Computed values

FePdAsCl [Pmm2, orthorhombic], on the lattice of FeNiAsCl | rev-vdW-DF2 | calculated band gap: 0.0 eV